1. W2S3Se (space group P3m1): GW (G0W0@PBE) computed lowest direct bandgap 1.906 eV
2. zinc-blende Si0.5Sn0.5: PET-MAD-S 1.6 (machine-learned potential) total energy with respect to the R3m structure -41.32 meV per atom
3. K2VAsO6 (space group Fm-3m), at 9 GPa: PBE (remark: doubtful) static dielectric constant κ 534.3
4. buetschliite (K2CaC2O6), -3% biaxial strain in the (10-10) plane: PBEsol strain energy per atom 8.692 meV per atom, avg. in-plane stress (+ = tension) -3.305 GPa